DFT-r2SCAN predicts that high-temperature clinoenstatite (MgSiO3) in C2/c has a silicon 3p occupation number per atom of 0.9, an occupied Si 3p band center relative to the valence band maximum of -4.42 eV, an oxygen 2p occupation number per atom of 5.3 and an occupied O 2p band center relative to the valence band maximum of -2.63 eV. DFT-r2SCAN gives Sm2Ni2In in Cmmm an indium 5p occupation number per atom of 2.2 and an occupied In 5p band center relative to the Fermi level of -1.88 eV. DFT-r2SCAN gives Sc3Ni2Ge3 in Cmcm a germanium 4p occupation number per atom of 3.3 and an occupied Ge 4p band center relative to the Fermi level of -3.25 eV. DFT-r2SCAN predicts that RbPbO2 in P-1 has an oxygen 2p occupation number per atom of 5.0 and an occupied O 2p band center relative to the valence band maximum of -1.53 eV. r2SCAN+U predicts that BaLaMnSnO6 in Cm has an oxygen 2p occupation number per atom of 5.1 and an occupied O 2p band center relative to the valence band maximum of -3.01 eV. r2SCAN+rVV10 predicts that Sn4SbAsTe2 in P2/m has a tin 5s occupation number per atom of 1.7, an occupied Sn 5s band center relative to the Fermi level of -6.54 eV, a tin 5p occupation number per atom of 2.1, an antimony 5s occupation number per atom of 1.6, an occupied Sb 5s band center relative to the Fermi level of -9.35 eV and an antimony 5p occupation number per atom of 3.4. DFT-r2SCAN gives Y3Zn4Sn4 in Immm an yttrium 4d occupation number per atom of 2.3, an occupied Y 4d band center relative to the Fermi level of -2.21 eV, a zinc 3d occupation number per atom of 9.9, an occupied Zn 3d band center relative to the Fermi level of -8.12 eV, a tin 5s occupation number per atom of 1.4 and an occupied Sn 5s band center relative to the Fermi level of -8.48 eV. r2SCAN+rVV10 gives HgSnSe in P3m1 a mercury 5d occupation number per atom of 9.9, an occupied Hg 5d band center relative to the Fermi level of -7.36 eV, a tin 5s occupation number per atom of 1.9, an occupied Sn 5s band center relative to the Fermi level of -6.89 eV, a tin 5p occupation number per atom of 2.1 and a selenium 4p occupation number per atom of 4.6. DFT-r2SCAN predicts that YbIrGe in Pnma has an ytterbium 5d occupation number per atom of 2.0, an occupied Yb 5d band center relative to the Fermi level of -3.63 eV, an ytterbium 4f occupation number per atom of 13.5, an occupied Yb 4f band center relative to the Fermi level of -0.76 eV, an iridium 5d occupation number per atom of 8.0 and an occupied Ir 5d band center relative to the Fermi level of -2.79 eV. DFT-r2SCAN predicts that Zr4CuGa in P4/mcc has a zirconium 4d occupation number per atom of 3.1, an occupied Zr 4d band center relative to the Fermi level of -1.25 eV, a copper 3d occupation number per atom of 9.6, an occupied Cu 3d band center relative to the Fermi level of -3.55 eV, a gallium 4s occupation number per atom of 1.1 and an occupied Ga 4s band center relative to the Fermi level of -6.47 eV. DFT-r2SCAN gives La2CuIn7 in P4mm an indium 5s occupation number per atom of 1.1, an occupied In 5s band center relative to the Fermi level of -6.07 eV, an indium 5p occupation number per atom of 2.1 and an occupied In 5p band center relative to the Fermi level of -3.31 eV. DFT-r2SCAN predicts that Ba2CaPd4In3 in P-4m2 has an indium 5p occupation number per atom of 2.3 and an occupied In 5p band center relative to the Fermi level of -2.18 eV. DFT-r2SCAN predicts that Y4N2SeS2 in C2/m has an yttrium 4d occupation number per atom of 1.5, an occupied Y 4d band center relative to the valence band maximum of -2.21 eV, a nitrogen 2p occupation number per atom of 4.1, an occupied N 2p band center relative to the valence band maximum of -1.35 eV, a selenium 4p occupation number per atom of 4.7 and an occupied Se 4p band center relative to the valence band maximum of -2.75 eV. DFT-r2SCAN gives AgSbF6 in Fm-3m a silver 4d occupation number per atom of 9.9, an occupied Ag 4d band center relative to the valence band maximum of -0.55 eV, an antimony 5s occupation number per atom of 0.6, an occupied Sb 5s band center relative to the valence band maximum of -9.61 eV, an antimony 5p occupation number per atom of 0.8 and an occupied Sb 5p band center relative to the valence band maximum of -6.39 eV. DFT-r2SCAN gives SrZnIn in P63/mmc a zinc 3d occupation number per atom of 10, an occupied Zn 3d band center relative to the Fermi level of -7.23 eV, an indium 5s occupation number per atom of 1.6, an occupied In 5s band center relative to the Fermi level of -5.42 eV, an indium 5p occupation number per atom of 3.3 and an occupied In 5p band center relative to the Fermi level of -1.50 eV. DFT-r2SCAN predicts that Ba2MgIrO6 in Fm-3m has a barium 5p occupation number per atom of 5.9, an occupied Ba 5p band center relative to the valence band maximum of -10.91 eV, an iridium 5d occupation number per atom of 6.1, an occupied Ir 5d band center relative to the valence band maximum of -5.12 eV, an oxygen 2p occupation number per atom of 5.1 and an occupied O 2p band center relative to the valence band maximum of -2.79 eV. DFT-r2SCAN predicts that CuAl2-type Mo2B has a molybdenum 4d occupation number per atom of 5.1, an occupied Mo 4d band center relative to the Fermi level of -3.15 eV, a boron 2p occupation number per atom of 2.4 and an occupied B 2p band center relative to the Fermi level of -4.17 eV. DFT-r2SCAN gives MgIr2Al in P4/mmm an iridium 5d occupation number per atom of 8.4, an occupied Ir 5d band center relative to the Fermi level of -2.52 eV, an aluminum 3p occupation number per atom of 2.4 and an occupied Al 3p band center relative to the Fermi level of -4.07 eV. DFT-r2SCAN predicts that Ti4Ni5Cu in P4/mmm has a titanium 3d occupation number per atom of 2.9, an occupied Ti 3d band center relative to the Fermi level of -2.43 eV, a nickel 3d occupation number per atom of 8.8, an occupied Ni 3d band center relative to the Fermi level of -2.45 eV, a copper 3d occupation number per atom of 9.7 and an occupied Cu 3d band center relative to the Fermi level of -3.21 eV. DFT-r2SCAN gives Pr3UO6Cl3 in P63/m a praseodymium 5d occupation number per atom of 1.2, an occupied Pr 5d band center relative to the valence band maximum of -3.14 eV, a uranium 6d occupation number per atom of 1.7, an occupied U 6d band center relative to the valence band maximum of -3.88 eV, a uranium 5f occupation number per atom of 2.4 and an occupied U 5f band center relative to the valence band maximum of -2.37 eV. r2SCAN+rVV10 predicts that EuY2Te4 in P2/m has a europium 5d occupation number per atom of 1.5, a europium 4f occupation number per atom of 6.9, an occupied Eu 4f band center relative to the Fermi level of -0.17 eV, an yttrium 4d occupation number per atom of 1.8, a tellurium 5s occupation number per atom of 1.7 and an occupied Te 5s band center relative to the Fermi level of -11.28 eV. r2SCAN+U predicts that NiF2 in Pbcn has a nickel 3d occupation number per atom of 8.1, an occupied Ni 3d band center relative to the valence band maximum of -1.68 eV, a fluorine 2p occupation number per atom of 5.7 and an occupied F 2p band center relative to the valence band maximum of -3.29 eV. r2SCAN+U gives RbFe3P3O8F6 in C2/c a rubidium 4p occupation number per atom of 6.0, an occupied Rb 4p band center relative to the valence band maximum of -10.85 eV, an iron 3d occupation number per atom of 6.2, an occupied Fe 3d band center relative to the valence band maximum of -3.42 eV, a phosphorus 3p occupation number per atom of 1.0 and an occupied P 3p band center relative to the valence band maximum of -7.44 eV. r2SCAN+rVV10 gives La5Al2Se2 in Cmce a selenium 4p occupation number per atom of 4.4 and an occupied Se 4p band center relative to the Fermi level of -4.24 eV.